HCl adsorbed on Al-terminated γ-TiAl(110) by rev-vdW-DF2 => ΔE_ZPE upon adsorption 0.01 eV, net atoms-in-molecules (AIM) charge of the adsorbate -0.13 e, work function change upon adsorption at one adsorbate per 1.37 nm² 0.29 eV, harmonic ν_max of the adsorbate 2370 1/cm
CH3CHO adsorbed on Cu(111) by rev-vdW-DF2 => ΔE_ZPE upon adsorption 0.03 eV, net atoms-in-molecules (AIM) charge of the adsorbate 0.00 e, work function change upon adsorption at one adsorbate per 0.9 nm² -1.29 eV, harmonic ν_max of the adsorbate 3062 1/cm